Computed values

Ba₁₆Mn₇CrO₃₂ (#12) by r²SCAN+U → net magnetization 0.00 μB per atom